Crystal	Case	Functional	Remark	Isotropic Zr-91 hyperfine coupling of the atom with the most spin (charge state 0) [MHz]
interstitial H near the interfaces of the ZrO2/SiO2 stack on Si(001)	1.0 Å into the amorphous ZrO2 from interface 3, the second interface of SiO2 with ZrO2, bonded to 1 O at charge +1, bonded to 2 Zr at charge -1	hybrid DFT (HSE06)	one site in one model; the H stays a proton, with its electrons on the stack's own atoms; this method missed its lab check	47.3